Q: What does r2SCAN+rVV10 give for the reaction SiH4(g) → SiH3* + H* (dissociative adsorption; SiH3 goes to the Al adatom and H to the N rest atom) at an adatom and the nearest rest atom (bare Al and bare N) on bare AlN(000-1)-2×2 surface with Al adatoms (in-plane supercell area 1.00 nm²)?
A: The Bader net atomic charge on the reacting N atom, transition state is -2.32 e, the Bader net atomic charge on the reacting Al atom, transition state is 2.44 e, the Bader net atomic charge on the reacting Si atom, transition state is 2.12 e and the Bader net atomic charge on the reacting H atom, transition state is -0.12 e.

Q: What does ωB97M-V/SMD//B3LYP-D4 give for the aqueous cleavage of the Si-N bond of Si(OH)3-N(SiH3)2 (a cluster model of silicon nitride) by water (helped by H2PO4⁻) (3 further explicit waters, etchant at 1 mol/L, associative path) (remark: this method missed its lab check; ωB97M-V's Si-N barriers are far below those from measured etch rates)?
A: The overall free-energy barrier ΔG‡ (25 °C, largest climb from the reactants or any earlier minimum) is 82.3 kJ/mol, the common logarithm of the transition-state theory (TST) rate per bond per second in 1 molar etchant at 25 °C is -1.6 and the log10 k_Eyring (second order, per bond, k in L mol⁻¹ s⁻¹, dilute limit, 25 °C) is -1.6.

Q: What does transition-state theory on r2SCAN+rVV10 give for the reaction WF6 → WF5* + F* (opening one of the surface's Si-O bonds) on a-SiO2 slab with 4.1 surface OH per nm² (lateral cell area 1.45 nm², under 10 Pa of gas) (remark: this method missed its lab check on sticking probabilities; one patch of a glass that a learned potential made; the product can fall back, so it assumes a further step that takes 1 s; the slab has a lower form; with estimated vibrations)?
A: The log10 of the net rate per site in s⁻¹ at 150 °C, ignoring competing reactions is -4.5, the log10 of the net rate per site in s⁻¹ at 250 °C, ignoring competing reactions is -4.1, the log10 of the net rate per site in s⁻¹ at 350 °C, ignoring competing reactions is -5.4 and the log10 of the net rate per site in s⁻¹ at 450 °C, ignoring competing reactions is -6.6.

Task: estimate the optB86b-vdW on r2SCAN geometries result for dissolved Ag in MoN (space group Pnma) (rich limits set by the pure elements or spontaneous vacancies, ignoring other compounds) (remark: the same calculation in r2SCAN missed its lab check; the perfect host can distort, which makes this less sure; this route is in doubt).
Answer: equilibrium Ea for Mo-vacancy-assisted diffusion from the ground-state site, Mo-rich 3.65 eV and activation energy for Mo-vacancy-mediated diffusion at equilibrium under N-rich conditions, referenced to the most stable site 2.58 eV

Task: estimate the r2SCAN ΔSCF on r2SCAN+rVV10 geometries result for a surface Cu atom (bonded to 9 Cu, and to Si of the adsorbate; level with the adsorbate-free surface's top heavy atom; Cu-Cu 2.49 to 2.56 Å, Cu-adsorbate Si 2.33 Å) beside reacted SiH3(NiPr2) (split into C6H16NSi (on Cu) and H (on Cu)) on clean Cu(111) surface (adsorption density 1.14 nm⁻²) (remark: its lab check passed, but had no case like this; other products may be lower).
Answer: Cu 2p3/2 XPS peak position on a Fermi-referenced binding-energy scale calibrated with one measured line 933.06 eV, Cu 2p3/2 core-level shift with respect to the substrate line 0.26 eV, ΔBE_initial(Cu 2p3/2) vs. substrate peak 0.34 eV and final-state contribution to the Cu 2p3/2 core-level shift relative to the substrate peak -0.08 eV

Task: estimate the r2SCAN result for wurtzite Al0.75Sc0.25N alloyed with Zn and Si at 4.17% and 4.17% of the cation sites, respectively (cell and ions relaxed to zero stress, single Al32Sc12Si2Zn2N48 SQS cell) (remark: the same calculation in r2SCAN+rVV10 missed its lab check).
Answer: kt² 14.1 %

Q: What does HSE06 ΔSCF on r2SCAN+rVV10 geometries give for a C atom (bonded to 3 H and Si; one of 3 alike) of intact adsorbed SiMe3(NMe2) on bare a-InGaZnO4 (adsorption density 0.86 nm⁻²) (remark: not checked against measurements; one small patch, and a learned potential made the glass)?
A: The shift in carbon 1s binding energy from its value for C bonded to 3 H and one Si in N,N-dimethyltrimethylsilylamine vapour is 0.37 eV.

Q: What does LDA on r2SCAN+rVV10 geometries give for Y in place of Hf paired with a vacancy of O at the head-to-tail 90° domain wall on (011) in polar orthorhombic (Pca21) HfO2 (a twin that exchanges b and c, by the operation (a,c,b), charge +1, defect at (0, 0, 0) and (0.25, -0.25, -0.25) of the non-polar parent's cell, 3-fold O site, one defect per 74 Å² of wall) (remark: not checked against measurements; the periodic cell distorts the wall's potential step; the wall slides freely from some places; uncorrected for its images' field, which can attract the wall)?
A: The binding energy between defect and domain wall, Eb > 0 for attraction is 0.726 eV.